DFT results

OH-terminated α-cristobalite SiO2(101) bearing 4.9 single Si–OH groups per square nanometer, Si atom (in H2ISi; bonded to 2 H and I, and to O of the surface) of the adsorbed product of the step O-H* + SiH2I2 → O-SiH2I* + HI, adsorption density 0.61 nm⁻² / HSE06 ΔSCF on r²SCAN+rVV10 geometries (remark: not checked against measurements; the product may have lower forms) / Si 2p3/2 CLS (reference: Si bonded to 2 H and 2 I in SiH2I2 gas) -0.18 eV